Calculated properties

Crystal, Space group, Method, Worst-axis resistivity scaling figure of merit ρ0 × λ [×10⁻¹⁶ Ω m²]
Al8IrSc2, #123, r2SCAN, 26.2